Computed values

Y2RhSn in P21/m, #11, (100) surface plane, film 11.6 angstroms in thickness
functional: vdW-DF3-opt1
remark: doubtful: it includes the strain energy of another functional's geometry
surface energy: 1.17 J m⁻²

BeHg3S4 in P-43m, #215
functional: SevenNet-0 (machine-learned potential)
Voigt–Reuss–Hill shear modulus: 20.48 GPa
VRH Young's modulus: 54.51 GPa
C11: 71.11 GPa
C12: 44.82 GPa
C44: 27.58 GPa
ω_max(Γ) of the simulation cell: 455.9 cm⁻¹

Ti3MoCo2Si3 in Amm2, (010) surface, 10.7 Å film
functional: HSE06
remark: doubtful: it includes the strain energy of another functional's geometry
surface energy: 2.83 J m⁻²

Hf2TaSSe5, neutral missing Se atom (site 1 of 5) in a sheet, 27-atom cell, chemical potentials of the pure elements
functional: r²SCAN+D3(BJ)+SOC
remark: doubtful: it includes the strain energy of another functional's geometry
E_form: 3.28 eV

Pt5Cu3 in R-3m, #166, neutral missing Cu atom, simulation box of 32 atoms
functional: PBEsol
mean density of states in a window of roughly ±0.4 eV centred on E_F: 0.804 states/eV per atom

ScPt3Al2 in P63/mmc, (10-10) surface, 11.1 Å film
functional: HSE12s
mean density of states in a window of roughly ±0.2 eV centred on E_F: 0.451 states/eV per atom

SrThBr6 in Pmma
functional: r²SCAN+D3(BJ)
E_f: -2.34 eV per atom

Rb2CrH5 in P4/mmm, #123
functional: r²SCAN
remark: not the ground state
theoretical largest spacing between adjacent energy levels near the Fermi level: 1.910 eV
theoretical E_gap (HOMO-LUMO): 1.910 eV

RbTlZn2Sb2 in P-3m1, #164, (11-20) surface plane, film 4.5 angstroms in thickness
functional: PBEsol
theoretical minimum direct band gap: 1.146 eV

Rb2KAg3Sb2 in R-3m, #166, neutral Rb-on-K antisite, 32-atom cell, chemical potentials of the pure elements
functional: LDA
E_form: -0.15 eV

Sr2CuGa in R3m, #160
functional: HSE06
mean density of states in a window of roughly ±0.4 eV centred on E_F: 0.641 states/eV per atom

PdCd in P4/mmm, #123, (110) surface plane, film 6.4 angstroms in thickness
functional: PET-OMat-S (machine-learned potential)
surface energy: 0.93 J m⁻²

CaGeO3 in C2/c, #15, (001) surface plane, film 8.0 angstroms in thickness
functional: PBEsol
CBM depth below vacuum: 3.70 eV

ZrCoC in P-62m
functional: HSE12s
mean density of states in a window of roughly ±0.2 eV centred on E_F: 0.185 states/eV per atom
spin polarization P close to the Fermi level: 47.22 %
largest on-site spin moment: 1.833 Bohr magnetons

UB2C in R-3m, #166
functional: PBEsol
mean density of states in a window of roughly ±0.4 eV centred on E_F: 0.950 states/eV per atom
spin polarization P close to the Fermi level: 29.15 %
largest on-site spin moment: 1.412 Bohr magnetons

LiAlMo2O8 in P-1, #2, W-on-Mo substitution (site 1 of 2), 1 out of 8
functional: HSE06
remark: doubtful: two programs disagree under PBEsol
substitutional energy: -0.70 eV